DFT results

When In2Al3P5 (R3m) is calculated with optB88-vdW, the directional harmonic mean hole mass ⟨1/m_h*⟩⁻¹ is 0.305 m_e.